DFT results

Interstitial Ru in rutile GeO2 in P42/mnm (with the pure elements as reservoirs) was studied in rev-vdW-DF2 with HSE06 band edges (remark: a lower state may be missing; not checked against measurements), where its formation energy with Fermi level in mid gap equals 4.46 eV and its most stable charge with Fermi level in mid gap equals 2 e.
Cu on Si's site in 3C-SiC in F-43m (with the pure elements as reservoirs) was studied in rev-vdW-DF2 with HSE06 band edges (remark: not checked against measurements), where its formation energy with Fermi level in mid gap equals 5.18 eV and its most stable charge with Fermi level in mid gap equals 0.00 e.